Computed values

1. monoclinic AlIn₂ScN₄ (C2/m): MACE-MPA-0 (machine-learned potential) lowest ω_opt(Γ) (< 0 if imaginary) 112.5 cm⁻¹
2. TiPtS2Se2 (P2/m): rev-vdW-DF2 lowest ω_opt(Γ) (< 0 if imaginary) -195.5 cm⁻¹
3. rhombohedral AlRuTi₅C₃ (R3m): MACE-MPA-0 (machine-learned potential) lowest ω_opt(Γ) (< 0 if imaginary) 63.61 cm⁻¹
4. hexagonal ordered K₁.₅Na₁.₅Bi (P6̄m2): PET-OMat-S (machine-learned potential) lowest ω_opt(Γ) (< 0 if imaginary) 25.00 cm⁻¹
5. rhombohedral zinc germanium nitride (R3m): SevenNet-0 (machine-learned potential) lowest ω_opt(Γ) (< 0 if imaginary) 128.2 cm⁻¹
6. In6AlP3Sb4 (R3m), at 1.5 GPa: PET-OMat-S (machine-learned potential) lowest ω_opt(Γ) (< 0 if imaginary) 21.27 cm⁻¹
7. ScCu2 (I4/mmm), at 10 GPa: DFT (PBEsol) lowest ω_opt(Γ) (< 0 if imaginary) 191.6 cm⁻¹
8. trigonal Hg₃Cd₃S₅Te (P3m1): PET-OMat-S (machine-learned potential) lowest ω_opt(Γ) (< 0 if imaginary) 19.24 cm⁻¹
9. BiSbTe3, sheet: MACE-MPA-0 (machine-learned potential) lowest ω_opt(Γ) (< 0 if imaginary) 40.64 cm⁻¹
10. tetragonal Rb₃CsCl₂Br₂ (I4/mmm): SevenNet-0 (machine-learned potential) lowest ω_opt(Γ) (< 0 if imaginary) 20.57 cm⁻¹
11. Pb2AlNbO6 (P4/mmm): MACE-MPA-0 (machine-learned potential) lowest ω_opt(Γ) (< 0 if imaginary) -99.81 cm⁻¹
12. rhombohedral Sb₂Ga₃N₅ (R3m): PET-OMat-S (machine-learned potential) lowest ω_opt(Γ) (< 0 if imaginary) 13.40 cm⁻¹